DFT results

Calculations on Ca2As (calcium arsenide) (space group Fm-3m) with r2SCAN+rVV10 yield a reflectance (λ = 450 nm) of 21 %, a reflectance (λ = 550 nm) of 18 %, a reflectance (λ = 633 nm) of 20 % and a reflectance (λ = 650 nm) of 21 %. With r2SCAN+rVV10, we obtain for AgSbTeSe (space group Cm) an avg. Bader charge (Ag) of 0.33 e, an avg. Bader charge (Sb) of 0.68 e, an avg. Bader charge (Te) of -0.35 e and an avg. Bader charge (Se) of -0.66 e. In experiments on HfW2O8 (P213), the bulk modulus is 69 GPa (α, 298 K). Calculations on HfW2O8 (space group P213) with r2SCAN meta-GGA yield a shear modulus μ of 34.4 GPa, an E of 92.8 GPa, a Poisson's ratio σ of 0.35, a density of 5.81 g/cm3, a K of 103 GPa and a universal elastic anisotropy (AU) of 0.19. With r2SCAN+rVV10, we obtain for K6ZnBi5 (space group Pmmn) a D(EF) of 0.21 per eV per atom. Calculations on Zr2Zn2InAl (space group P-6m2) with r2SCAN meta-GGA yield a ρλ product along the least favorable axis of 36.3 ×10⁻¹⁶ Ω m². Calculations on La2PdPt3Sb4 (lanthanum palladium platinum antimonide) (space group P-4m2) with r2SCAN meta-GGA yield a 5d orbital population per Pt atom (occupied states) of 9.1, an occupied Pt 5d band center relative to the Fermi level of -3.89 eV, a 5s orbital population per Sb atom (occupied states) of 1.6, an occupied Sb 5s band center relative to the Fermi level of -10.10 eV, a 5p orbital population per Sb atom (occupied states) of 3.4 and an occupied Sb 5p band center relative to the Fermi level of -4.03 eV. Calculations on intermetallic Mg5In6Al (space group Immm) with r2SCAN meta-GGA yield a bulk modulus B0 of 48 GPa. Calculations on K2Cu3Ge5O14 (space group P-1) with r2SCAN meta-GGA yield a nearest-neighbour bond length d(Ge–O) of 1.74 Å, a nearest-neighbour bond length d(Cu–O) of 1.91 Å and a nearest-neighbour bond length d(K–O) of 2.71 Å. Calculations on Ca2Pd4GaSb3 (space group P-4m2) with r2SCAN meta-GGA yield a ρλ product along the least favorable axis of 18.8 ×10⁻¹⁶ Ω m². With r2SCAN meta-GGA, we obtain for Mg3RhIr2In3 (space group P-62m) a Mg-site Vzz of -1.24 ×10²¹ V/m², a η of the EFG at Mg of 0.84, an unsigned quadrupole coupling constant (QCC) of Mg of 5.95 MHz, a highest nuclear quadrupole resonance frequency of magnesium of 1.61 MHz, an In-site Vzz of 14.6 ×10²¹ V/m² and a η of the EFG at In of 0.57. With r2SCAN + spin-orbit coupling, we obtain for Rb6MgS4 (space group P63mc) a SOC-induced valence-band spin splitting of 0.00 meV and a CB spin splitting of 0.00 meV. With r2SCAN meta-GGA, we obtain for Rh2SnSi (space group Pmmn) an enthalpy of formation of -0.7 eV/atom. With r2SCAN meta-GGA, we obtain for TlHg2PdF8 (thallium mercury palladium fluoride) (space group P-1) an energy above hull (E_hull) of 73 meV atom⁻¹, a cohesive energy (E_coh) of 2.77 eV/atom, a density of 7.41 g/cm3 and a formation energy with SOC of -1.575 eV/atom. With r2SCAN meta-GGA, we obtain for Ti2AuC (titanium gold carbide) (space group R-3m) a shear modulus μ of 78.6 GPa, an E of 204 GPa, a Poisson's ratio σ of 0.30, a density of 9.11 g/cm3, a K of 171 GPa and a universal elastic anisotropy (AU) of 0.99. Calculations on Sc7C2Sb3 (space group Cmmm) with r2SCAN meta-GGA yield a D(EF) of 0.44 per eV per atom. With r2SCAN meta-GGA, we obtain for Y2TeO6 (space group P212121) a shear modulus μ of 67.5 GPa, an E of 175 GPa, a Poisson's ratio σ of 0.29, a density of 5.61 g/cm3, a K of 141 GPa and a universal elastic anisotropy (AU) of 0.04.